DFT results

Formula & Functional & Result \\
\hline
Al3Li with 3% Be substituted for Al & PBE & antiphase boundary energy on the glide plane 127 mJ/m²; antiphase boundary energy on the cross-slip plane 111 mJ/m²; change of the lattice constant by the solute -0.521 %; site-exchange energy 0.28 eV \\
Al3Sc with 6% Re substituted for Sc & our DFT code (PBE) & antiphase boundary energy on the glide plane 279 mJ/m²; antiphase boundary energy on the cross-slip plane 171 mJ/m²; change of the lattice constant by the solute -1.31 % \\
CuZn with 2.4% Be for Zn & our DFT code (PBE) & antiphase boundary energy on the glide plane 126 mJ/m²; antiphase boundary energy on the cross-slip plane 61 mJ/m²; change of the lattice constant by the solute -0.342 % \\
RuAl with 6% Pt for Ru & our DFT code (PBE) & antiphase boundary energy on the glide plane 944 mJ/m²; antiphase boundary energy on the cross-slip plane 1171 mJ/m²; change of the lattice constant by the solute 0.148 % \\
Al3Li with 2.4% V substituted for Li & our DFT code (PBE) & antiphase boundary energy on the glide plane 142 mJ/m²; antiphase boundary energy on the cross-slip plane 69 mJ/m²; change of the lattice constant by the solute -0.452 % \\
RuAl with 2.8% Pt substituted for Ru & VASP (PBEsol), unrelaxed & antiphase boundary energy on the glide plane 1103 mJ/m²; antiphase boundary energy on the cross-slip plane 1423 mJ/m²; change of the lattice constant by the solute 0.0680 % \\
Al3Li with 3% Ru for Al & our DFT code (PBE) & antiphase boundary energy on the glide plane 96 mJ/m²; antiphase boundary energy on the cross-slip plane 24 mJ/m²; change of the lattice constant by the solute -0.720 % \\
RuAl with 5% Re substituted for Ru & VASP (PBEsol), unrelaxed & antiphase boundary energy on the glide plane 816 mJ/m²; antiphase boundary energy on the cross-slip plane 1127 mJ/m²; change of the lattice constant by the solute 0.223 % \\
RuAl with 1.5% Au substituted for Ru & PBE & antiphase boundary energy on the glide plane 762 mJ/m²; antiphase boundary energy on the cross-slip plane 1020 mJ/m²; change of the lattice constant by the solute 0.124 %; site-exchange energy 3.15 eV \\
Ni3Ge with 6% Pt substituted for Ge & our DFT code (PBE) & antiphase boundary energy on the glide plane 358 mJ/m²; antiphase boundary energy on the cross-slip plane 144 mJ/m²; change of the lattice constant by the solute 0.624 % \\
Al3Sc with 1% Re substituted for Sc & PBE & antiphase boundary energy on the glide plane 484 mJ/m²; antiphase boundary energy on the cross-slip plane 316 mJ/m²; change of the lattice constant by the solute -0.217 %; site-exchange energy 0.62 eV \\
Al3Sc with 5% Nb for Sc & our DFT code (PBE) & antiphase boundary energy on the glide plane 449 mJ/m²; antiphase boundary energy on the cross-slip plane 296 mJ/m²; change of the lattice constant by the solute -0.677 % \\